Computed values

We ran DFT (r2SCAN) on copper (No. 225) (under uniaxial tension along [111], all other stress components relaxed) and found that its lateral strain ε_lat parallel to [1-10] at 1% axial extension is -0.3 %, its lateral strain ε_lat parallel to [1-10] at 2.5% axial extension is -0.6 %, its lateral strain ε_lat parallel to [1-10] at 5% axial extension is -1.1 %, its lateral strain ε_lat parallel to [1-10] at 7.5% axial extension is -1.5 % and its lateral strain ε_lat parallel to [1-10] at 10% axial extension is -1.8 %.

When an ordered alloy with gallium at a site fraction x = 1/16 on the silicon sublattice of silicon (No. 227) (cell formula Si15Ga, SG F-43m, charge 0, tensile axis [111], other σij = 0) is calculated with DFT (r2SCAN), the transverse strain perpendicular to the loading direction and to [1-10] at 1% tensile strain is -0.3 %, the transverse strain perpendicular to the loading direction and to [1-10] at 2.5% tensile strain is -0.6 %, the transverse strain perpendicular to the loading direction and to [1-10] at 5% tensile strain is -1.1 %, the transverse strain perpendicular to the loading direction and to [1-10] at 7.5% tensile strain is -1.5 %, the transverse strain perpendicular to the loading direction and to [1-10] at 10% tensile strain is -1.7 % and the transverse strain perpendicular to the loading direction and to [1-10] at 12.5% tensile strain is -1.9 %.

When GaAs (F-43m) (in tension along [110], other stresses relaxed) is calculated with DFT (r2SCAN), the lateral strain ε_lat parallel to [001] at 30% axial extension is -17.0 % and the lateral strain ε_lat parallel to [001] at 32.5% axial extension is -19.5 %.

We ran DFT (r2SCAN) on aluminum nitride (No. 186) (wurtzite-type, stretched along [2-1-10] with transverse and shear stresses relaxed to zero) and found that its lateral strain ε_lat parallel to [0001] at 15% axial extension is -4.2 %, its lateral strain ε_lat parallel to [0001] at 16.5% axial extension is -5.4 %, its lateral strain ε_lat parallel to [0001] at 17% axial extension is -6.0 %, its lateral strain ε_lat parallel to [0001] at 17.5% axial extension is -6.5 % and its lateral strain ε_lat parallel to [0001] at 17.8% axial extension is -7.7 %.

When LiNbO3 (R3c) (LiNbO3-type structure, in tension along [10-1-1], other stresses relaxed) is calculated with DFT (r2SCAN), the lateral strain ε_lat parallel to [-12-10] at 1% axial extension is -0.3 %, the lateral strain ε_lat parallel to [-12-10] at 2.5% axial extension is -0.7 %, the lateral strain ε_lat parallel to [-12-10] at 5% axial extension is -1.3 %, the lateral strain ε_lat parallel to [-12-10] at 7.5% axial extension is -1.7 %, the lateral strain ε_lat parallel to [-12-10] at 8.8% axial extension is -1.8 % and the lateral strain ε_lat parallel to [-12-10] at 10% axial extension is -1.8 %.

We ran DFT (r2SCAN) on W (Im-3m) (under a constant hydrostatic tension of 2 GPa, in tension along [111], other stresses relaxed, stress and strain counted from the hydrostatic state) and found that its transverse strain perpendicular to the loading direction and to [1-10] at 15% tensile strain is -3.9 %, its transverse strain perpendicular to the loading direction and to [1-10] at 17.5% tensile strain is -4.4 %, its transverse strain perpendicular to the loading direction and to [1-10] at 20% tensile strain is -4.8 %, its transverse strain perpendicular to the loading direction and to [1-10] at 22.5% tensile strain is -5.3 %, its transverse strain perpendicular to the loading direction and to [1-10] at 25% tensile strain is -5.8 % and its transverse strain perpendicular to the loading direction and to [1-10] at 27.5% tensile strain is -6.4 %.

We ran DFT (r2SCAN) on nickel monoaluminide (No. 221) (compression ∥ [100], all other σij = 0) (remark: past the first instability in r2SCAN) and found that its [010] lateral strain at a longitudinal compressive strain of 24% is 9.0 %, its [010] lateral strain at a longitudinal compressive strain of 26% is 9.8 %, its [010] lateral strain at a longitudinal compressive strain of 28% is 11.0 % and its [010] lateral strain at a longitudinal compressive strain of 30% is 12.7 %.

When scandium trialuminide (No. 221) (L12, pulled along [111], free to relax laterally and in shear) is calculated with DFT (r2SCAN), the transverse strain perpendicular to the loading direction and to [1-10] at 1% tensile strain is -0.1 %, the transverse strain perpendicular to the loading direction and to [1-10] at 2.5% tensile strain is -0.4 %, the transverse strain perpendicular to the loading direction and to [1-10] at 5% tensile strain is -0.7 %, the transverse strain perpendicular to the loading direction and to [1-10] at 7.5% tensile strain is -0.9 %, the transverse strain perpendicular to the loading direction and to [1-10] at 10% tensile strain is -1.1 % and the transverse strain perpendicular to the loading direction and to [1-10] at 12.5% tensile strain is -1.2 %.